{"compound": "Zr(CH3O)(MeCp)2(CH3) adsorbed on Al-terminated D023-ZrAl3(110)", "method": "detailed balance with unit sticking on rev-vdW-DF2", "remark": "this method missed its lab check on binding energies", "log10 of the thermal desorption rate constant k_des in s⁻¹ at 200 °C": 7.0, "log10 of the thermal desorption rate constant k_des in s⁻¹ at 300 °C": 9.2, "log10 of the thermal desorption rate constant k_des in s⁻¹ at 400 °C": 10.7}